First-principles data

[HSE06 ΔSCF on r2SCAN geometries] amorphous In-Ga-O with In:Ga = 1:1, O atom (neighbours In at 2.08 Å (which has 5 O), In at 2.10 Å (6 O), In at 2.13 Å (5 O); 2.38 Å from the defect) at an O vacancy (charge +2; the missing O was bonded to 3 In and 1 Ga; nearest metals In at 2.1 Å, Ga at 2.2 Å, In at 2.3 Å, In at 2.6 Å and Ga at 3.4 Å) (remark: not checked against measurements; a learned potential made the glass; without the cell's charged background, about 0.2 eV higher per unit of positive charge): O 1s binding energy relative to the average for oxygen in the defect-free film = -0.09 eV
[r2SCAN ΔSCF on HSE06 geometries] SiO2 film on (1-100)-oriented 4H-SiC, O atom (bonded to 1 C at 1.34 Å and 1 Si at 1.64 Å with an angle of 139°; bonded to the added C; 1.3 Å into the amorphous SiO2 from the interface) at interstitial C (charge -1; spin moment 1 μB; 1.2 Å into the amorphous SiO2 from the interface) in a stack (remark: atoms' shifts narrowly missed their lab check; one small model of the interface; the mean of any spin-split line): ΔE_B(O 1s) relative to the same atom in the defect-free system = -0.14 eV
[r2SCAN ΔSCF on HSE06 geometries] amorphous HfO2 film on amorphous InGaZn4O7, O atom (bonded to 1 H at 1.00 Å and 2 Hf at 2.07 to 2.21 Å; bonded to the added H; 2.2 Å into the amorphous HfO2 from the interface) at an O vacancy with added 2 H (charge +4; 1.8 Å into the amorphous HfO2 from the interface) in a stack (remark: atoms' shifts narrowly missed their lab check; one small model of the interface; includes a wider rearrangement of the stack; the passivant doesn't stay bonded at the defect): O 1s chemical shift from the average binding energy in the bulk-like region of the amorphous HfO2 in the absence of the defect = 2.38 eV
[HSE06 ΔSCF on r2SCAN+rVV10 geometries] hydroxyl-covered monoclinic HfO2(-111) with OH densities of 2.3 nm⁻² (terminal) and 2.3 nm⁻² (bridging), O atom (bonded to H and C, and to Hf of the surface; donating 2 H bonds to O) of intact adsorbed 2,2,6,6-tetramethyl-3,5-heptanedione (enol), surface coverage 0.57 nm⁻² (remark: not checked against measurements; at best metastable, as a reacted form is lower): core-level O 1s binding-energy shift (relative to O bonded to H and C in gaseous Hthd) = 0.63 eV
[r2SCAN ΔSCF on HSE06 geometries] SiO2/strained-Si0.75Ge0.25(001) (in-plane lattice constant of Si), O atom (bonded to 2 Si at 1.64 to 1.66 Å with an angle of 161°; 2.6 Å from the defect's centre; 2.9 Å into the amorphous SiO2 from the interface) at an O vacancy (charge 0; 2.2 Å into the amorphous SiO2 from the interface) in a stack (remark: atoms' shifts narrowly missed their lab check; one small model of the interface; the alloy is an ordered stand-in): ΔE_B(O 1s) relative to the same atom in the defect-free system = -0.32 eV
[r2SCAN ΔSCF on HSE06 geometries] amorphous HfO2 film on amorphous Al2O3, O atom (bonded to 4 Hf at 2.05 to 2.37 Å; 2.3 Å from the defect's centre; 2.4 Å into the amorphous HfO2 from the interface) at interstitial H (charge -1; 3.5 Å into the amorphous HfO2 from the interface) in a stack (remark: atoms' shifts narrowly missed their lab check; one small model of the interface; includes a wider rearrangement of the stack): ΔE_B(O 1s) relative to the same atom in the defect-free system = 0.10 eV
[LAK ΔSCF on r2SCAN geometries] amorphous 1:4:1 indium-gallium-zinc oxide, O atom (neighbours Ga at 1.81 Å (which has 4 O), Zn at 1.89 Å (4 O), Zn at 1.98 Å (5 O)), quenched, defect-free, sample ID 5 (remark: not checked against measurements; a learned potential made the glass): O 1s binding energy relative to the average for oxygen in the defect-free film = -0.37 eV
[r2SCAN ΔSCF] amorphous 1:1:2 indium-gallium-zinc oxide, O atom (neighbours Zn at 1.91 Å (which has 4 O), Zn at 2.05 Å (5 O), In at 2.16 Å (5 O), In at 2.42 Å (5 O); 2.99 Å from the defect) at an O vacancy holding two H (charge 0; as two H on metals; the missing O was bonded to 2 In and 2 Zn; nearest metals Zn at 1.8 Å, In at 2.2 Å, In at 2.4 Å, Zn at 2.6 Å and Ga at 3.3 Å) (remark: not checked against measurements; a learned potential made the glass): O 1s binding energy relative to the average for oxygen in the defect-free film = -0.65 eV
[LAK ΔSCF on r2SCAN geometries] amorphous 3:1:1 indium-gallium-zinc oxide, O atom (neighbours Zn at 1.84 Å (which has 4 O), Ga at 1.87 Å (4 O), In at 2.16 Å (6 O); 2.16 Å from the defect) at an O vacancy (charge +2; the missing O was bonded to 1 In, 1 Ga and 1 Zn; nearest metals In at 2.1 Å, Ga at 2.1 Å, Zn at 2.4 Å, In at 3.2 Å and Ga at 3.3 Å) (remark: not checked against measurements; a learned potential made the glass; without the cell's charged background, about 0.2 eV higher per unit of positive charge): O 1s binding energy relative to the average for oxygen in the defect-free film = 0.31 eV
[HSE06 ΔSCF on r2SCAN geometries] amorphous Ga-Zn-O with Ga:Zn = 1:1, O atom (of a hydroxyl; neighbours Zn at 2.04 Å (which has 4 O), Zn at 2.08 Å (4 O), Zn at 2.15 Å (4 O); H at 0.983 Å; 0.98 Å from the defect) at interstitial H (charge +1; as a hydroxyl; nearest metals Zn at 2.4 Å, Zn at 2.5 Å, Zn at 2.5 Å, Ga at 3.0 Å and Zn at 3.0 Å) (remark: a learned potential made the glass; without the cell's charged background, about 0.2 eV higher per unit of positive charge): O 1s binding energy relative to the average for oxygen in the defect-free film = 1.53 eV
[LAK ΔSCF on r2SCAN geometries] amorphous In-Ga-O with In:Ga = 1:2, O atom (neighbours Ga at 1.88 Å (which has 5 O), Ga at 2.08 Å (5 O), In at 2.17 Å (5 O), In at 2.34 Å (5 O); 1.56 Å from the defect) at an O vacancy (charge +2; the missing O was bonded to 2 In and 1 Ga; nearest metals Ga at 2.0 Å, In at 2.1 Å, In at 2.5 Å, In at 3.0 Å and In at 3.2 Å) (remark: not checked against measurements; a learned potential made the glass; without the cell's charged background, about 0.2 eV higher per unit of positive charge): O 1s binding energy relative to the average for oxygen in the defect-free film = 0.53 eV
[PBEsol ΔSCF on HSE06 geometries] SiO2 layer on the (110) surface of silicon, O atom (bonded to 1 P at 1.59 Å and 1 Si at 1.60 Å with an angle of 166°; bonded to the added P; 4.0 Å into the amorphous SiO2 from the interface) at a Si dangling bond (backed by three O) with P in place of the Si (charge 0; 4.3 Å into the amorphous SiO2 from the interface) in a stack (remark: atoms' shifts narrowly missed their lab check; one small model of the interface): O 1s chemical shift from the average binding energy in the bulk-like region of the amorphous SiO2 in the absence of the defect = -0.19 eV, initial-state component of the O 1s binding-energy shift, referenced to the average peak position inside the pristine a-SiO2 = 0.06 eV, final-state contribution to the O 1s core-level shift relative to the mean line inside defect-free amorphous SiO2 = -0.25 eV